- H2S adsorbed on bare amorphous HfO2, coverage 0.84 per nm², intact: ωB97M-V//r²SCAN+rVV10 (remark: not checked against measurements; one small patch, and a learned potential made the glass; at best metastable, as a reacted form is lower in r2SCAN+rVV10) E_ad (negative values indicate attraction to the surface) -1.03 eV
- SiH3Me adsorbed on α-cristobalite SiO2(101) with 4.9 single silanols per nm², coverage 0.61 per nm², intact: rev-vdW-DF2//r²SCAN+rVV10 (remark: the same calculation in r2SCAN+rVV10 missed its lab check) E_ad (negative values indicate attraction to the surface) -0.29 eV
- Si(nPr)(OMe)3 adsorbed on Si(100)-(2×1), with one H on each dimer atom, coverage 0.42 per nm², intact: RPBE-D3//r²SCAN+rVV10 (remark: not checked against measurements) E_ad (negative values indicate attraction to the surface) -0.48 eV
- Ru(acac)3 adsorbed on amorphous Al2O3 with 7.2 OH per nm², coverage 0.45 per nm², intact: HSE06-D3//r²SCAN+rVV10 (remark: not checked against measurements; partly dissociated, with a bond stretched by over 18%; one small patch, and a learned potential made the glass; the surface is metastable, as it has a lower form; a bond of the surface opens) E_ad (negative values indicate attraction to the surface) -2.03 eV